First-principles data

amorphous InGaZnO4 of low density (5.24 g/cm³), H atom (of a hydroxyl; nearest O at 0.969 and 2.25 Å; its O has In at 2.18 Å (which has 3 O), In at 2.38 Å (6 O), In at 2.42 Å (5 O)) at interstitial H (charge -1; as a hydroxyl; nearest metals Ga at 2.6 Å, In at 2.7 Å, In at 2.7 Å, In at 2.9 Å and Zn at 3.0 Å) by LAK on r²SCAN geometries (remark: such values missed their lab check, which had only other elements; a learned potential made the glass; metals trap two of the electrons, and in HSE06 such forms are almost never as stable as charge +1; includes a lasting rearrangement of the glass) -> electric quadrupole coupling constant C_Q of the ²H nucleus 0.289 MHz, electric field gradient asymmetry parameter 0.04